## bare monoclinic HfO2(001), C atom (bonded to 3 C and Ru) of intact adsorbed Ru(EtCp)2, coverage 0.95 per nm²
r2SCAN ΔSCF on r2SCAN+rVV10 geometries results
remark: not checked against measurements; the surface is metastable, as it has a lower form; partly dissociated, with a bond stretched by over 18%; a bond of the surface opens
core-level C 1s binding-energy shift (relative to C bonded to 3 C and Ru in gaseous Ru(EtCp)2): 0.68 eV
initial-state part of the C 1s shift (relative to C bonded to 3 C and Ru in gaseous Ru(EtCp)2): 1.61 eV
final-state (screening) part of the C 1s shift (relative to C bonded to 3 C and Ru in gaseous Ru(EtCp)2): -0.93 eV

## C replacing O, plus added H, near the interface of an amorphous Al2O3 layer on amorphous InGaZnO4, 1.2 Å into the a-InGaZnO4 from interface 1
hybrid DFT (HSE06) results
remark: one site in one model; one charge is only metastable; the glass itself may hold the carrier; the passivant doesn't stay bonded at the defect; includes a wider rearrangement of the stack; this method missed its lab check
E_t − E_v (+3/+2), a-InGaZnO4: 3.38 eV